With PBEsol, we obtain for VMnAl₂B₂ (Amm2) a magnetic moment per atom of 0.11 μ_B/atom.

Calculations on L12 FeNi3 (Pm-3m) with WC yield a magnetic moment per atom of 1.18 μ_B/atom. In the lab, it shows a saturation moment per atom of 1.2 μB (Cu3Au type, 0 K, ordered state).